Calculated properties

Q: What does LAK on r2SCAN geometries give for an O atom (bonded to 2 In and 1 Ga at 1.92 to 2.14 Å) in low-density amorphous InGaZnO$_4$ (5.53 g/cm³) (defect-free, quenched sample 4) (remark: such values missed their lab check; a learned potential made the glass)?
A: The C_Q (e²qQ/h) of ¹⁷O is 4.31 MHz.